r²SCAN predicts that the (110) surface of AcRu2B2 in Fddd has a γ_surf of 1.6 J/m2.
r²SCAN predicts that the (110) face of WAl₁₂ in Im3̄ has a γ_surf of 1.2 J/m2.
r²SCAN gives the (111) face of LaMgPd₂ in Fm3̄m a γ_surf of 0.9 J/m2.
r²SCAN+rVV10 predicts that the (101) face of LiRhBi in Pnma has a γ_surf of 0.7 J/m2.
GGA-PBE gives the (101̄0) face of LiGaGe in P6₃mc a γ_surf of 0.6 J/m2.
r²SCAN+rVV10 predicts that the (001) face of SrSnP in P4/nmm has a γ_surf of 0.5 J/m2.
GGA-PBE predicts that the (112̄0) face of CsTa₃Se₆ in P31m has a γ_surf of 0.2 J/m2.
r²SCAN+rVV10 gives the (103) face of thorium disilicide in I4₁/amd a γ_surf of 1.1 J/m2.
r²SCAN+rVV10 predicts that the (0001) face of CsRbPtGe in R3m has a γ_surf of 0.2 J/m2.
GGA-PBE predicts that the (0001) face of Ba₂CuS in P3̄m1 has a γ_surf of 0.3 J/m2.
r²SCAN gives the (01-12) surface of K2Pd3As in R-3m a γ_surf of 0.6 J/m2.
r²SCAN+rVV10 gives the (011̄1) face of Pt₂Ga₃ in P3̄m1 a γ_surf of 1.1 J/m2.